Compound, Symmetry, Case, Theory, Remark, Substitutional energy [eV]
Si2GeSn, Ama2, "C substituting for Ge, 1 in 8", DFT (LDA), doubtful: it includes the strain energy of another functional's geometry, 1.85
SnAu3Sb2, I4/mmm, "substitutional Bi on the Sn site (BiSn), 1 in 5", DFT-PBEsol, -, 0.28
NiTi4C2, Cmcm, "substitutional Al on the Ni site (AlNi), 1 in 6", DFT (LDA), doubtful: it includes the strain energy of another functional's geometry, 0.60
t-lanthanum vanadate, -, "substitutional Se on the vanadium site (Se_V), 1 in 8", DFT (LDA), doubtful: it includes the strain energy of another functional's geometry, 8.72
V2Mo2S3Se5, Pm, "substitutional Ta on the vanadium site (Ta_V) (site 2 of 2), 1 in 4", DFT (LDA), doubtful: it includes the strain energy of another functional's geometry, -0.27
W2Se3Te, Pmm2, "Sb substituting for Te, 1 in 4", r2SCAN+rVV10, -, 1.37
β-ZnP2, P21/c, "Cu substituting for Zn (site 1 of 2), 1 in 8", DFT-PBEsol, doubtful, 0.26
B2 RuV, Pm-3m, "substitutional Sr on the vanadium site (Sr_V), 1 in 16", MACE-MPA-0 (machine-learned potential), -, 2.85
Ga4Pd8Y, C2/m, "substitutional In on the Ga site (InGa), 1 in 8", DFT-r2SCAN, -, 0.67
SnMo3S6Se2, P3m1, "substitutional Al on the Sn site (AlSn), 1 in 4", r2SCAN+rVV10, -, -2.05
NiNbB, P-62m, "substitutional Hf on the Nb site (HfNb), 1 in 9", SOGGA, doubtful: it includes the strain energy of another functional's geometry, -0.23
MgCo3O6, C2/m, "Rh substituting for Co (site 1 of 2), 1 in 9", DFT-r2SCAN, -, 1.45
ThFe2Ge2, I4/mmm, "In substituting for Ge, 1 in 10", r2SCAN+rVV10, -, 1.98
RuPdAs, F-43m, "Ge substituting for As, 1 in 16", DFT-PBEsol, -, 0.04
Cd6S4SeTe, P1, "In substituting for Cd (next to 2 S, 1 Se and 1 Te), 1 in 12", AM05, doubtful: it includes the strain energy of another functional's geometry, 0.70
rhombohedral LaAlO3, R-3c, "Bi-on-Al substitution, 1 in 8", r2SCAN+rVV10, -, 9.48
Zn3HgS3Te, P3m1, "substitutional P on the S site (PS) (next to 3 Hg and 1 Zn), 1 in 12", DFT (LDA), doubtful: it includes the strain energy of another functional's geometry, 1.19
NiAs-type aluminum phosphide, -, "substitutional Te on the P site (TeP), 1 in 18", DFT (LDA), doubtful: it includes the strain energy of another functional's geometry, 0.46
Cu2ZnSnS4, I-4, "Hf substituting for Cu (site 1 of 2), 1 in 8", DFT-HSE06, doubtful: it includes the strain energy of another functional's geometry, 1.05
TiAl2, Cmmm, "Pt substituting for Al (site 1 of 3), 1 in 24", r2SCAN+SOC, -, -1.42
Cu4AgGd, F-43m, "substitutional Li on the Cu site (LiCu), 1 in 16", DFT-PBEsol, -, 0.20
Zr3Ta3Al2C4, P3m1, "Ge substituting for Al (next to 6 Al, 3 Ta and 3 Zr), 1 in 6", DFT-r2SCAN, -, -0.28
L12 TaCo3, Pm-3m, "Ca substituting for Ta, 1 in 8", r2SCAN+rVV10, -, 3.87
Ce2Si7, Cmmm, "In substituting for Si (4-fold site), 1 in 28", DFT-HSE06, doubtful: it includes the strain energy of another functional's geometry, 1.07
M-type gadolinium tantalate, -, "substitutional P on the O site (PO) (3-fold site), 1 in 16", DFT-r2SCAN, doubtful: it includes the strain energy of another functional's geometry, 7.64
In7P3As4, R3, "substitutional Te on the As site (TeAs) (site 2 of 2), 1 in 8", DFT (LDA), doubtful: it includes the strain energy of another functional's geometry, 0.28
AgCoRu6, P4/mmm, "substitutional Pd on the Co site (PdCo), 1 in 4", DFT-PBEsol, -, 0.44
ScLaB2O6, R-3, "substitutional Ba on the La site (BaLa), 1 in 4", DFT-PBEsol, doubtful: it includes the strain energy of another functional's geometry, 3.64
Ga7Te10, R32, "substitutional In on the Ga site (InGa) (site 1 of 3), 1 in 14", DFT (LDA), doubtful: it includes the strain energy of another functional's geometry, 0.09
Hf4NbS10, C2/m, "Sb substituting for S (site 3 of 5), 1 in 30", r2SCAN+D3(BJ), "doubtful: the cells may differ in a second way, such as a distortion that only some of them made, so their differences needn't come from the stated change", 2.66
GaAuMg2Sr, I4mm, "substitutional Zn on the Mg site (ZnMg), 1 in 10", PET-OMAD-S (machine-learned potential), -, 0.14
Pd4HfSc3, R-3m, "substitutional Nb on the Hf site (NbHf), 1 in 4", OFR2, doubtful: it includes the strain energy of another functional's geometry, 1.51